We ran HSEsol on CuBeAs [F-43m] and found that its heat of formation is -0.05 eV per atom. When Li4V2O7 [C2/m] is calculated with DFT-PBE, the heat of formation is -2.39 eV per atom. We ran DFT-r2SCAN on VSiAs [P4/nmm] and found that its heat of formation is -0.46 eV per atom. In the lab, FeVO4 (P-1) shows a formation enthalpy of -2.0072 eV/atom (298 K). We ran DFT-r2SCAN on FeVO4 [F-43m] and found that its heat of formation is -2.12 eV per atom.